NaAlO2 [I-42d]; LDA; volume 11.7 Å³ per atom